First-principles data

According to PBEsol, Si: silicon with 1 As and 2 C added, and 2 Si removed, structure e7daf0 has an E_rel (start = 0) of -1.67 eV.